First-principles data

Be on Al's site next to a vacancy of As in zinc-blende AlAs (F-43m) (charge +2, atom: As with 1 Be at 2.21 Å and 3 Al at 2.45 to 2.48 Å, 2.2 Å from the defect) was studied in HSE06 ΔSCF on r2SCAN geometries (remark: such values missed their lab check; one k-point can split like atoms by about 0.3 eV), where its ΔBE(As 3d) vs. defect-free bulk equals 0.40 eV.
Within r2SCAN ΔSCF on HSE06 geometries, an As atom (bonded to 1 Ga at 2.45 Å, 1 Al at 2.66 Å and 1 In at 2.67 Å; 1.6 Å from the defect's centre; 0.7 Å into the In0.5Ga0.5As from the interface) at an As dangling bond (backed by one Al, one Ga and one In) with added F (charge -1; spin moment 1 μB; 0.3 Å into the In0.5Ga0.5As from the interface) in a stack of Al2O3/As-terminated In0.5Ga0.5As(001) (remark: atoms' shifts narrowly missed their lab check; one small model of the interface; the alloy is an ordered stand-in; the mean of any spin-split line; the passivant doesn't stay bonded at the defect; the defect has rebonded away from its first site) is found to have an As 3d CLS vs. the mean BE in the defect-free In0.5Ga0.5As interior of -0.72 eV.
Te on As's site next to interstitial H in zinc-blende GaAs (F-43m) (charge 0, atom: As with 4 Ga at 2.43 to 2.46 Å, 3.0 Å from the defect) was studied in PBEsol ΔSCF on r2SCAN geometries (remark: such values missed their lab check; one k-point can split like atoms by about 0.3 eV), where its ΔBE(As 3d) vs. defect-free bulk equals -0.13 eV.